1. wurtzite BeO (P63mc), F on O's site next to interstitial H, charge 0: DFT (r2SCAN) (remark: such values missed their lab check, which had only other elements) initial-state Be 1s core-level binding-energy shift relative to the perfect crystal, averaged over 2 atoms 4.0 Å from the defect center -0.20 eV